DFT results

monoclinic Ba2CaB2S6(100) surface (C2/m, no. 12), 14.9 Å thick by MS-PBEl => theoretical Eg 2.48 eV
magnesium metasilicate post-perovskite (Cmcm, no. 63), silicon-site indium (In_Si), 1/12 substitution by LDA (remark: doubtful: the moment doesn't fit the electron count, so bands are partly filled on this k-mesh) => net spin magnetization integrated over the cell 0.525 Bohr magnetons, maximum local spin moment 0.029 Bohr magnetons
hexagonal-diamond germanium (P63/mmc, no. 194) by r²SCAN => median of the energy distribution of optical transitions 3.465 eV
orthorhombic CuGe2As3(100) surface (Imm2, no. 44), 7.9 Å thick by TM => theoretical Eg 0.00 eV
monoclinic YSc3In2N6 (C2, no. 5), nitrogen-site silicon (Si_N) (site 1 of 3), 1/18 substitution by r²SCAN => cell parameter a 5.778 Å, lattice parameter b 10.06 Å, unit-cell parameter c 5.674 Å, average distance from the impurity site to the 6 nearest atoms 2.554 Å, ΔV_atom/V_atom 4.718 %
trigonal LiAcSbH (P3m1, no. 156), neutral lithium self-interstitial (Li_i), 32-atom supercell, referenced to the pure elements by SevenNet-0+D3(BJ) (machine-learned potential) (remark: doubtful) => formation energy -0.11 eV
hexagonal La3Rh2AgIn3(10-10) surface (P-62m, no. 189), 13.1 Å thick by HSE06 => density of states within about 0.2 eV of the Fermi energy 0.478 states/eV per atom
rhombohedral CoAg (R-3m, no. 166), cobalt-site manganese (Mn_Co), 1/16 substitution by HSE06 => maximum local spin moment 4.166 Bohr magnetons
hexagonal LiSrP(11-20) surface (P-6m2, no. 187), 10.6 Å thick by r2SCAN+D4+SOC => ionization energy 3.14 eV
monoclinic Ir14PtAl3 (Pm, no. 6), closely spaced dopants by HISS => density of states within about 0.4 eV of the Fermi energy 0.562 states/eV per atom
tetragonal RhGa4Al (I4/mcm, no. 140) by r²SCAN => density of states within about 0.4 eV of the Fermi energy 0.343 states/eV per atom
Zn2SeTe (I-42d) by r²SCAN => atomic volume 25.3 A^3/atom
rhombohedral Ti7TaC4 (R3m, no. 160) by TM => density of states within about 0.4 eV of the Fermi energy 0.574 states/eV per atom
Pt6AuGa (P4/mmm), Li substituting for Au, 1 in 4 by r²SCAN => substitution energy -1.82 eV
Hf4SnC2Se (P-6m2) by PBEsol => ΔHf -1.05 eV per atom
monoclinic YNi11Si (C2/m, no. 12), neutral interstitial nitrogen atom (N_i), 26-atom supercell, referenced to the pure elements by PBEsol => formation energy -0.23 eV
1T-vanadium(IV) selenide, selenium-site bromine (Br_Se), 1/18 substitution by r2SCAN+D3(BJ) => density of states within about 0.4 eV of the Fermi energy 0.485 states/eV per atom, spin polarization ratio near the Fermi energy 74.75 %, net spin magnetization integrated over the cell 10.49 Bohr magnetons, maximum local spin moment 1.516 Bohr magnetons
monoclinic NbSn2PtSe8 (P2/m, no. 10) by r2SCAN+D3(BJ) => atomic volume 24.7 A^3/atom
rhombohedral Ru2IrCo2 (R3m, no. 160) by r²SCAN (remark: doubtful) => ΔHf 0.16 eV per atom
monoclinic Mg3Zn4Cd2Se9 (Cm, no. 8) by HSE06@PBE => theoretical Eg 2.27 eV
tetragonal W2RhCo (I4/mmm, no. 139), cobalt-site copper (Cu_Co), 1/8 substitution by BEEF-vdW => density of states within about 0.4 eV of the Fermi energy 0.642 states/eV per atom
MgZrSb, slab model of the (100) surface, ~11 Å thick, indexed on the ordered crystal's axes, outermost Mg replaced by Cd by HSE06 => density of states within about 0.2 eV of the Fermi energy 0.324 states/eV per atom
monoclinic HgIn2PbCl4 (C2/m, no. 12) by PBEsol (remark: doubtful: it relaxed to a cell whose proportions differ from the given one's by over 8%) => average electron effective mass 0.36 m_0
monoclinic Ag3Zn2F8(010) surface (C2/m, no. 12), 9.6 Å thick by PBEsol => work function Φ 6.66 eV